{"formula": "gas-phase protolysis Pt(MeCp)(CH3)3 + CH3C(O)OH → Pt(CH3C(O)O)(CH3)3 + MeCpH", "case": "MeCpH: 1-methylcyclopentadiene", "xc": "transition-state theory with Eckart tunneling on PBE0-D3(BJ)//ωB97X-D3(BJ)", "remark": "the same calculation in ωB97M-V missed its lab check on rates; part of the path wasn't followed, so the barrier may be higher", "log10(k∞/cm³ molecule⁻¹ s⁻¹) at 100 °C": -24.2, "log10(k∞/cm³ molecule⁻¹ s⁻¹) at 200 °C": -22.4, "log10(k∞/cm³ molecule⁻¹ s⁻¹) at 300 °C": -21.1, "log10(k∞/cm³ molecule⁻¹ s⁻¹) at 400 °C": -20.3}
{"formula": "gas-phase proton-transfer reaction SiBr4 + CH3CH2OH → SiBr3OCH2CH3 + HBr", "xc": "transition-state theory with Eckart tunneling on r²SCAN-D4//ωB97X-D3(BJ)", "remark": "the same calculation in ωB97M-V missed its lab check on rates; part of the path wasn't followed, so the barrier may be higher", "log10(k∞/cm³ molecule⁻¹ s⁻¹) at 100 °C": -21.6, "log10(k∞/cm³ molecule⁻¹ s⁻¹) at 200 °C": -20.2, "log10(k∞/cm³ molecule⁻¹ s⁻¹) at 300 °C": -19.3, "log10(k∞/cm³ molecule⁻¹ s⁻¹) at 400 °C": -18.6}
{"formula": "gas-phase ligand exchange Rh(EtCp)(chd) + Al(CH3)3 → Rh(CH3)(chd) + Al(EtCp)(CH3)2", "case": "chd: 1,3-cyclohexadiene", "xc": "transition-state theory with Eckart tunneling on ωB97M-V//ωB97X-D3(BJ)", "remark": "not checked against measurements; in ωB97M-V at 300 °C it's limited by the products' separation, so only an upper bound", "log10(k∞/cm³ molecule⁻¹ s⁻¹) at 100 °C": -34.2, "log10(k∞/cm³ molecule⁻¹ s⁻¹) at 200 °C": -28.6, "log10(k∞/cm³ molecule⁻¹ s⁻¹) at 300 °C": -24.9, "log10(k∞/cm³ molecule⁻¹ s⁻¹) at 400 °C": -22.3}
{"formula": "the gas-phase protolysis Sc(Me-amd)3 + N2H4 → Sc(Me-amd)2(NH2NH) + HMe-amd", "case": "HMe-amd: N,N'-dimethylacetamidine, Me-amd: N,N'-dimethylacetamidinate", "xc": "transition-state theory with Eckart tunneling on ωB97M-V//ωB97X-D3(BJ)", "remark": "this method missed its lab check on rates; overstated, as the saddle lies below the reactants", "log10(k∞/cm³ molecule⁻¹ s⁻¹) at 100 °C": -14.9, "log10(k∞/cm³ molecule⁻¹ s⁻¹) at 200 °C": -13.4, "log10(k∞/cm³ molecule⁻¹ s⁻¹) at 300 °C": -13.5, "log10(k∞/cm³ molecule⁻¹ s⁻¹) at 400 °C": -13.7}
{"formula": "gas-phase abstraction reaction of Pt(CH3)2(CO)2 with NH2 to give Pt(CH2)(CH3)(CO)2 and NH3", "xc": "transition-state theory with Eckart tunneling on PW6B95-D3(BJ)//ωB97X-D3(BJ)", "remark": "not checked against measurements", "log10(k∞/cm³ molecule⁻¹ s⁻¹) at 100 °C": -15.6, "log10(k∞/cm³ molecule⁻¹ s⁻¹) at 200 °C": -15.1, "log10(k∞/cm³ molecule⁻¹ s⁻¹) at 300 °C": -14.8, "log10(k∞/cm³ molecule⁻¹ s⁻¹) at 400 °C": -14.5}
{"formula": "gas-phase abstraction Sc(Me-amd)Cp2 + H → Sc(CH3NC(CH2)NCH3)Cp2 + H2", "case": "Me-amd: N,N'-dimethylacetamidinate", "xc": "transition-state theory with Eckart tunneling on ωB97M-V//ωB97X-D3(BJ)", "remark": "not checked against measurements", "log10(k∞/cm³ molecule⁻¹ s⁻¹) at 100 °C": -15.6, "log10(k∞/cm³ molecule⁻¹ s⁻¹) at 200 °C": -14.7, "log10(k∞/cm³ molecule⁻¹ s⁻¹) at 300 °C": -14.1, "log10(k∞/cm³ molecule⁻¹ s⁻¹) at 400 °C": -13.6}
{"formula": "addition channel of the gas-phase MoO2Br2 + H2S reaction leading to MoO(OH)(SH)Br2", "xc": "transition-state theory with Eckart tunneling on PBE0-D3(BJ)//ωB97X-D3(BJ)", "remark": "not checked against measurements; may be far slower at low pressure", "log10(k∞/cm³ molecule⁻¹ s⁻¹) at 100 °C": -23.4, "log10(k∞/cm³ molecule⁻¹ s⁻¹) at 200 °C": -21.5, "log10(k∞/cm³ molecule⁻¹ s⁻¹) at 300 °C": -20.1, "log10(k∞/cm³ molecule⁻¹ s⁻¹) at 400 °C": -19.1}
{"formula": "gas-phase abstraction reaction of SiH(CH3)3 with CH3 to give Si(CH3)3 and CH4", "xc": "transition-state theory with Eckart tunneling on PW6B95-D3(BJ)//ωB97X-D3(BJ)", "log10(k∞/cm³ molecule⁻¹ s⁻¹) at 100 °C": -15.9, "log10(k∞/cm³ molecule⁻¹ s⁻¹) at 200 °C": -15.2, "log10(k∞/cm³ molecule⁻¹ s⁻¹) at 300 °C": -14.7, "log10(k∞/cm³ molecule⁻¹ s⁻¹) at 400 °C": -14.4}
{"formula": "metathesis reaction TaI5 + BCl3 → TaClI4 + BCl2I in the gas phase", "xc": "transition-state theory with Eckart tunneling on PBE0-D3(BJ)//ωB97X-D3(BJ)", "remark": "not checked against measurements", "log10(k∞/cm³ molecule⁻¹ s⁻¹) at 100 °C": -16.8, "log10(k∞/cm³ molecule⁻¹ s⁻¹) at 200 °C": -16.4, "log10(k∞/cm³ molecule⁻¹ s⁻¹) at 300 °C": -16.1, "log10(k∞/cm³ molecule⁻¹ s⁻¹) at 400 °C": -15.9}
{"formula": "gas-phase proton-transfer reaction RuCl4 + N2H4 → Ru(NH2NH)Cl3 + HCl", "xc": "transition-state theory with Eckart tunneling on ωB97M-V//ωB97X-D3(BJ)", "remark": "this method missed its lab check on rates; in ωB97M-V at 300 °C it's limited by collisions, so only an upper bound; a ground state's spin is unsure; needs a change of spin, so may be far slower; overstated, as the saddle lies below the reactants", "log₁₀ k∞ at 100 °C (triplet PES, k∞ in cm³ molec⁻¹ s⁻¹)": -9.4, "log₁₀ k∞ at 200 °C (triplet PES, k∞ in cm³ molec⁻¹ s⁻¹)": -9.3, "log₁₀ k∞ at 300 °C (triplet PES, k∞ in cm³ molec⁻¹ s⁻¹)": -9.4, "log₁₀ k∞ at 400 °C (triplet PES, k∞ in cm³ molec⁻¹ s⁻¹)": -9.5}
{"formula": "gas-phase insertion Ti(CH3)2Cp2 + SiCl2 → Ti(SiCl2CH3)(CH3)Cp2", "xc": "transition-state theory with Eckart tunneling on r²SCAN-D4//ωB97X-D3(BJ)", "remark": "the same calculation in ωB97M-V missed its lab check on rates; overstated, as the saddle lies below the reactants; may be far slower at low pressure", "log10(k∞/cm³ molecule⁻¹ s⁻¹) at 100 °C": -14.0, "log10(k∞/cm³ molecule⁻¹ s⁻¹) at 200 °C": -14.3, "log10(k∞/cm³ molecule⁻¹ s⁻¹) at 300 °C": -14.5, "log10(k∞/cm³ molecule⁻¹ s⁻¹) at 400 °C": -14.6}
{"formula": "the gas-phase protolysis RuF5 + H2O2 → Ru(OOH)F4 + HF", "xc": "transition-state theory with Eckart tunneling on ωB97M-V//ωB97X-D3(BJ) (ωB97X-V for some structures)", "remark": "this method missed its lab check on rates; overstated, as the saddle lies below the reactants", "log10(k∞/cm³ molecule⁻¹ s⁻¹) at 100 °C": -9.5, "log10(k∞/cm³ molecule⁻¹ s⁻¹) at 200 °C": -9.8, "log10(k∞/cm³ molecule⁻¹ s⁻¹) at 300 °C": -10.3, "log10(k∞/cm³ molecule⁻¹ s⁻¹) at 400 °C": -10.7}
{"formula": "metathesis reaction In(CH3)3 + SiCl(CH3)3 → In(CH3)2Cl + Si(CH3)4 in the gas phase", "xc": "transition-state theory with Eckart tunneling on ωB97M-V//ωB97X-D3(BJ)", "remark": "not checked against measurements", "log10(k∞/cm³ molecule⁻¹ s⁻¹) at 100 °C": -33.6, "log10(k∞/cm³ molecule⁻¹ s⁻¹) at 200 °C": -29.9, "log10(k∞/cm³ molecule⁻¹ s⁻¹) at 300 °C": -27.4, "log10(k∞/cm³ molecule⁻¹ s⁻¹) at 400 °C": -25.7}
{"formula": "the gas-phase abstraction Si(CH3)4 + CH3 → Si(CH2)(CH3)3 + CH4", "xc": "transition-state theory with Eckart tunneling on PBE0-D3(BJ)//ωB97X-D3(BJ)", "log10(k∞/cm³ molecule⁻¹ s⁻¹) at 100 °C": -16.2, "log10(k∞/cm³ molecule⁻¹ s⁻¹) at 200 °C": -15.5, "log10(k∞/cm³ molecule⁻¹ s⁻¹) at 300 °C": -14.9, "log10(k∞/cm³ molecule⁻¹ s⁻¹) at 400 °C": -14.4}
{"formula": "gas-phase oxidative addition WCp2 + H2O → WHCp2(OH)", "xc": "transition-state theory with Eckart tunneling on r²SCAN-D4//ωB97X-D3(BJ)", "remark": "the same calculation in ωB97M-V missed its lab check on rates; needs a change of spin, so may be far slower; another path, which needs no crossing of spins, may set the rate; may be far slower at low pressure; strong spin-orbit coupling is left out", "decadic logarithm of the infinite-pressure rate coefficient in cm³ s⁻¹ molecule⁻¹ for the singlet route at 100 °C": -15.2, "decadic logarithm of the infinite-pressure rate coefficient in cm³ s⁻¹ molecule⁻¹ for the singlet route at 200 °C": -14.9, "decadic logarithm of the infinite-pressure rate coefficient in cm³ s⁻¹ molecule⁻¹ for the singlet route at 300 °C": -14.6, "decadic logarithm of the infinite-pressure rate coefficient in cm³ s⁻¹ molecule⁻¹ for the singlet route at 400 °C": -14.4}
{"formula": "the gas-phase protolysis ScCp3 + CH3OH → Sc(CH3O)Cp2 + CpH", "xc": "transition-state theory with Eckart tunneling on r²SCAN-D4//ωB97X-D3(BJ)", "remark": "the same calculation in ωB97M-V missed its lab check on rates; overstated, as the saddle lies below the reactants", "log10(k∞/cm³ molecule⁻¹ s⁻¹) at 100 °C": -9.5, "log10(k∞/cm³ molecule⁻¹ s⁻¹) at 200 °C": -10.0, "log10(k∞/cm³ molecule⁻¹ s⁻¹) at 300 °C": -10.6, "log10(k∞/cm³ molecule⁻¹ s⁻¹) at 400 °C": -11.1}